Computed values

Zn3SeS2 in R3m, No. 160 | HSE06 | theoretical Eg^dir: 2.76 eV